Calculated properties

## monoclinic Cr$_2$Na$_3$NpSe$_6$ (space group C2/m)
r2SCAN meta-GGA results
volume magnetization μ$_{0M}$: 0.43 T